crystal; system; theory; remark; initial-state Ga 1s binding-energy shift (relative to its element's mean in the defect-free film) [eV]; initial-state Ga 1s binding-energy shift (relative to the same atom without the defect) [eV]
amorphous Ga-Zn oxide (Ga:Zn = 5:1); "Ga atom (bonded to 4 O; 3.74 Å from the defect) at interstitial H (charge -1; as a hydroxyl; nearest metals Ga at 2.5 Å, Ga at 2.8 Å, Ga at 2.8 Å, Ga at 2.8 Å and Zn at 3.2 Å)"; r2SCAN; "not checked against measurements; a learned potential made the glass; metals trap two of the electrons; without the cell's charged background, about 0.2 eV higher per unit of positive charge; with the core hole its sign may differ"; 0.11; 0.15
amorphous gallium zinc oxide with an atomic Ga:Zn ratio of 2:1; "Ga atom (with a share of the trapped electrons; neighbours O at 1.86, 1.88 and 1.90 Å; nearest metal Ga at 2.43 Å; 4.04 Å from the defect) at interstitial H (charge -1; as a hydroxyl; nearest metals Ga at 2.5 Å, Ga at 2.5 Å, Ga at 2.6 Å, Ga at 3.0 Å and Ga at 3.1 Å)"; r2SCAN; "not checked against measurements; a learned potential made the glass; metals trap two of the electrons; includes a lasting rearrangement of the glass; without the cell's charged background, about 0.2 eV higher per unit of positive charge; with the core hole its sign may differ"; -0.07; 0.10
amorphous InGaZnO_x (In/Ga/Zn molar ratio 3/2/1); "Ga atom (bonded to 5 O; 2.29 Å from the defect) at an O vacancy (charge +2; the missing O was bonded to 1 In, 2 Ga and 1 Zn; nearest metals In at 2.3 Å, Ga at 2.3 Å, Ga at 2.4 Å, Zn at 2.9 Å and Ga at 3.0 Å)"; r2SCAN; "not checked against measurements; a learned potential made the glass; without the cell's charged background, about 0.2 eV higher per unit of positive charge; with the core hole its sign may differ"; 0.32; 0.25
amorphous indium gallium oxide with an atomic In:Ga ratio of 1:5; "Ga atom (bonded to 4 O; 3.23 Å from the defect) at interstitial H (charge -1; as a hydroxyl; nearest metals Ga at 2.3 Å, Ga at 2.7 Å, Ga at 2.7 Å, Ga at 2.7 Å and In at 2.8 Å)"; r2SCAN; "not checked against measurements; a learned potential made the glass; metals trap two of the electrons, and in HSE06 such forms are almost never as stable as charge +1; includes a lasting rearrangement of the glass; without the cell's charged background, about 0.2 eV higher per unit of positive charge; with the core hole its sign may differ"; -0.09; -0.11
amorphous Ga-Zn oxide (Ga:Zn = 1:1); "Ga atom (bonded to 4 O; 3.80 Å from the defect) at an O vacancy with one H 3.9 Å away (charge -1; as H on metal; the missing O was bonded to 3 Ga; the metals nearest to the vacant site are Ga at 1.3 Å, Ga at 1.5 Å, Zn at 1.8 Å, Zn at 3.2 Å and Zn at 3.3 Å)"; r2SCAN; "not checked against measurements; a learned potential made the glass; metals trap two of the electrons; without the cell's charged background, about 0.2 eV higher per unit of positive charge; with the core hole its sign may differ"; -0.19; -0.09
amorphous InGaZnO4 of low density (5.53 g/cm³); "Ga atom (bonded to 4 O; 3.54 Å from the defect) at an O vacancy with one H 2.6 Å away (charge -1; as H on metal; the missing O was bonded to 2 In and 1 Zn; the metals nearest to the vacant site are In at 1.5 Å, In at 1.9 Å, Zn at 3.3 Å, Zn at 3.4 Å and Zn at 3.5 Å)"; r2SCAN; "not checked against measurements; a learned potential made the glass; the structure isn't a minimum in HSE06; metals trap two of the electrons, and in HSE06 such forms are almost never as stable as charge +1; without the cell's charged background, about 0.2 eV higher per unit of positive charge; with the core hole its sign may differ"; -0.36; 0.12
amorphous InGaZnO_x (In/Ga/Zn molar ratio 1/2/1); "Ga atom (bonded to 5 O; to 4 O without the defect; 3.07 Å from the defect) at an O vacancy holding one H (charge +1; as H on metal; the missing O was bonded to 1 In and 2 Ga; nearest metals Ga at 1.8 Å, In at 2.3 Å, Zn at 2.8 Å, Zn at 2.8 Å and Zn at 3.1 Å)"; r2SCAN; "not checked against measurements; a learned potential made the glass; without the cell's charged background, about 0.2 eV higher per unit of positive charge; with the core hole its sign may differ"; 0.14; 0.45
amorphous indium gallium oxide with an atomic In:Ga ratio of 1:2; "Ga atom (bonded to 5 O; 3.19 Å from the defect) at interstitial H (charge -1; as a hydroxyl; nearest metals Ga at 2.5 Å, Ga at 2.6 Å, In at 2.7 Å, In at 3.2 Å and Ga at 3.2 Å)"; r2SCAN; "not checked against measurements; a learned potential made the glass; metals trap two of the electrons, and in HSE06 such forms are almost never as stable as charge +1; without the cell's charged background, about 0.2 eV higher per unit of positive charge; with the core hole its sign may differ"; -0.22; -0.02
amorphous Ga2O3; "Ga atom (with a share of the trapped electrons; neighbours O at 1.82, 1.90 and 2.01 Å; nearest metal Ga at 2.48 Å; 1.53 Å from the defect) at an O vacancy with one H 2.6 Å away (charge -1; as H on metal; the missing O was bonded to 4 Ga; the metals nearest to the vacant site are Ga at 1.5 Å, Ga at 1.8 Å, Ga at 2.3 Å, Ga at 2.3 Å and Ga at 3.3 Å)"; r2SCAN; "not checked against measurements; a learned potential made the glass; metals trap two of the electrons; without the cell's charged background, about 0.2 eV higher per unit of positive charge; with the core hole its sign may differ"; -0.44; -0.36
amorphous InGaZnO_x (In/Ga/Zn molar ratio 1/3/2); "Ga atom (bonded to 4 O; 3.31 Å from the defect) at an O vacancy holding one H (charge -1; as H on metal; the missing O was bonded to 2 Ga and 2 Zn; nearest metals Ga at 1.8 Å, Zn at 2.2 Å, Ga at 2.4 Å, Zn at 3.3 Å and Ga at 3.6 Å)"; r2SCAN; "not checked against measurements; a learned potential made the glass; metals trap two of the electrons, and in HSE06 such forms are almost never as stable as charge +1; without the cell's charged background, about 0.2 eV higher per unit of positive charge; with the core hole its sign may differ"; -0.09; -0.31
amorphous indium gallium oxide with an atomic In:Ga ratio of 1:1; "Ga atom (bonded to 5 O; to 4 O without the defect; 3.66 Å from the defect) at an O vacancy (charge +2; the missing O was bonded to 1 In and 2 Ga; nearest metals In at 2.4 Å, Ga at 2.9 Å, In at 3.3 Å, Ga at 3.4 Å and Ga at 3.5 Å)"; r2SCAN; "not checked against measurements; a learned potential made the glass; includes a lasting rearrangement of the glass; without the cell's charged background, about 0.2 eV higher per unit of positive charge; with the core hole its sign may differ"; 0.11; 0.22
amorphous InGaZnO_x (In/Ga/Zn molar ratio 1/4/1); "Ga atom (bonded to 4 O; 2.39 Å from the defect) at interstitial H (charge +1; as a hydroxyl; nearest metals Ga at 2.3 Å, Ga at 2.4 Å, Zn at 2.5 Å, Zn at 2.6 Å and Ga at 3.1 Å)"; r2SCAN; "not checked against measurements; a learned potential made the glass; without the cell's charged background, about 0.2 eV higher per unit of positive charge; with the core hole its sign may differ"; 0.29; 0.28
amorphous indium gallium oxide with an atomic In:Ga ratio of 2:1; "Ga atom (bonded to 4 O; 2.83 Å from the defect) at interstitial H (charge -1; as a hydroxyl; nearest metals Ga at 2.4 Å, In at 2.7 Å, In at 2.8 Å, Ga at 2.8 Å and In at 3.0 Å)"; r2SCAN; "not checked against measurements; a learned potential made the glass; it may ionize in a larger cell; metals trap two of the electrons, and in HSE06 such forms are almost never as stable as charge +1; without the cell's charged background, about 0.2 eV higher per unit of positive charge; with the core hole its sign may differ"; 0.17; 0.12
amorphous InGaZnO_x (In/Ga/Zn molar ratio 2/1/3); "Ga atom (bonded to 5 O; 3.63 Å from the defect) at an O vacancy holding one H (charge +1; as H on metal; the missing O was bonded to 1 In and 2 Zn; nearest metals Zn at 1.8 Å, In at 2.0 Å, Zn at 2.6 Å, Zn at 3.4 Å and Zn at 3.4 Å)"; r2SCAN; "not checked against measurements; a learned potential made the glass; without the cell's charged background, about 0.2 eV higher per unit of positive charge; with the core hole its sign may differ"; 0.23; 0.05
amorphous InGaZnO_x (In/Ga/Zn molar ratio 3/1/1); "Ga atom (bonded to 4 O; 3.48 Å from the defect) at interstitial H (charge +1; as a hydroxyl; nearest metals Zn at 2.4 Å, In at 2.6 Å, In at 2.7 Å, In at 2.8 Å and In at 3.4 Å)"; r2SCAN; "not checked against measurements; a learned potential made the glass; without the cell's charged background, about 0.2 eV higher per unit of positive charge; with the core hole its sign may differ"; 0.52; 0.26
amorphous InGaZnO_x (In/Ga/Zn molar ratio 1/3/6); "Ga atom (bonded to 4 O; 3.16 Å from the defect) at interstitial H (charge -1; as H on metal; nearest metals Zn at 1.7 Å, Zn at 1.8 Å, Zn at 1.9 Å, Zn at 2.4 Å and Ga at 3.1 Å)"; r2SCAN; "not checked against measurements; a learned potential made the glass; usually not the lowest form at this charge; includes a lasting rearrangement of the glass; without the cell's charged background, about 0.2 eV higher per unit of positive charge; with the core hole its sign may differ"; -0.19; -0.07